{"compound": "ilmenite-type ZnTiO3", "space_group": "R-3, no. 148", "system": "-1.2% (11-20) biaxial strain", "method": "MACE-MPA-0 (machine-learned potential)", "atomic volume [A^3/atom]": 10.6}
{"compound": "MgZrO3", "space_group": "Amm2, no. 38", "method": "DFT-PBEsol", "atomic volume [A^3/atom]": 14.0}